formula & space group & case & method & remark & result \\
\hline
(100) Au3BaSi surface & I4mm, No. 107 & film thickness 4.7 Å & HSEsol+SOC & doubtful: it includes the strain energy of another functional's geometry & surface energy 0.8 J m⁻² \\
(001) O2RbSb surface & C2/c, No. 15 & film thickness 9.3 Å & HSE06 & - & computed minimum direct energy gap 3.393 eV \\
(11-20) ordered In1.5Al0.5O3 surface & P-6m2, No. 187 & film thickness 5.1 Å & LDA & doubtful: it includes the strain energy of another functional's geometry & surface energy 1.5 J m⁻² \\
Ge3Sb2SeTe5 & P1, No. 1 & Bi atom occupying a Ge lattice site (Bi_Ge) (site 2 of 3), 1/9 substitution & r²SCAN+rVV10 & doubtful & ΔE_sub -0.1 eV \\
(100) GdPtSi surface & I41md, No. 109 & film thickness 8.2 Å & PBEsol & - & work function φ 3.7 eV \\
SeSnTeZn & - & neutral Sn on the Zn site (Sn_Zn) in a sheet, 36-atom supercell, elemental reference states & PET-OMAD-S (machine-learned potential) & - & E_form 0.8 eV \\
TiP & I41md & - & PBEsol+DMFT & - & largest persistent d-electron local moment in the paramagnet 0.235 Bohr magnetons; largest instantaneous d-shell magnetic moment 1.611 Bohr magnetons; quasiparticle mass enhancement 1.218 \\
Al8Au4CaSi & P4mm, No. 99 & neutral Au on the Al site (Au_Al) (site 1 of 4), simulation box of 28 atoms & HSE06 & - & D(E) averaged from about 0.4 eV below to about 0.4 eV above EF 0.242 states/eV per atom \\
BaCuPdSi & R3m, No. 160 & - & PET-MAD-S 1.6 (machine-learned potential) & - & elastic stiffness constant C44 13.24 GPa; Voigt-Reuss-Hill Poisson ratio ν_VRH 0.329 \\
TaNb2 & I4/mmm & (001) surface, 14.8 Å film & HSE06 & - & computed band gap 0.0 eV \\
La2ZnIn & P4/mmm & - & r²SCAN+SOC & - & formation energy from the elements -0.5 eV/atom \\
wurtz-stannite Ag2CdS4Si & - & vanadium atom occupying a Cd lattice site, 1/4 substitution & PBEsol & - & total spin moment ms of the cell 3 Bohr magnetons; maximum local spin moment 2.280 Bohr magnetons \\
ordered Zr0.25Ti0.75N & Pmmm, No. 47 & - & PBEsol & - & D(E) averaged from about 0.4 eV below to about 0.4 eV above EF 0.397 states/eV per atom \\
(11-20) CNb2Sb surface & R-3m, No. 166 & film thickness 9.8 Å & r²SCAN+SOC & doubtful: it includes the strain energy of another functional's geometry & surface energy 1.9 J m⁻² \\
(110) F3In2 surface & C2/m, No. 12 & film thickness 8.2 Å & LAK & doubtful: it includes the strain energy of another functional's geometry & surface energy 0.2 J m⁻² \\
B2CoMo2 & Immm, No. 71 & - & PBEsol & - & atomic volume 10 Å³ per atom \\